## melt-quenched amorphous InGaZnO4 (quench rate 270 K/ps), H atom (of a hydroxyl; nearest O at 0.982 and 1.72 Å; its O has Ga at 1.96 Å (which has 5 O), Ga at 1.99 Å (5 O)) at interstitial H (charge -1; as a hydroxyl; nearest metals Ga at 2.6 Å, Zn at 2.6 Å, Ga at 2.7 Å, Zn at 2.7 Å and In at 3.0 Å)
LAK on r²SCAN geometries results
remark: such values missed their lab check, which had only other elements; a learned potential made the glass; it may ionize in a larger cell; metals trap two of the electrons, and in HSE06 such forms are almost never as stable as charge +1; includes a lasting rearrangement of the glass
quadrupolar coupling C_Q(²H): 0.235 MHz
asymmetry parameter of the nuclear quadrupole interaction: 0.01